1. Mg2Sc2MoWO8 (space group C2/m): GGA-PBEsol (remark: not the ground state) bulk modulus K 169 GPa
2. BaP3 (space group C2/m), +2% biaxial strain in the (100) plane: GGA-PBEsol volume per atom 24.4 Å³ per atom
3. hexagonal Cu3N (space group P6_322, #182): HSE calculated bandgap 0.00 eV; vs observed: Cu3N (phase not stated): optical gap 1.48 eV (powder, direct gap, Cu second phase present)
4. orthorhombic ScInZnSe3 (space group Cmcm, #63): r2SCAN+rVV10 (remark: doubtful) electron effective mass m* 0.72 mₑ
5. orthorhombic Ti3Ru (space group Immm, #71), +1% biaxial strain in the (001) plane: r²SCAN density of states N(E) averaged over approximately E_F ± 0.2 eV 1.010 states/eV per atom, average v_F 2.707 10⁵ m/s, ΔE vs. the undeformed cell 2.814 meV per atom, mean in-plane normal stress in the tension-positive convention 2.779 GPa
6. rhombohedral NaBa2CsCl6 (space group R3, #146): HSE calculated direct band gap 6.449 eV
7. AgLiHgSiS4 (space group I-4), on the lattice of AgLiHgSiSe4: SevenNet-l3i5 (machine-learned potential) (remark: without LO-TO splitting) top zone-centre optical mode 418 cm-1
8. orthorhombic Nb3Mo5 (space group Cmmm, #65): GGA-PBEsol ΔE_f -0.11 eV atom⁻¹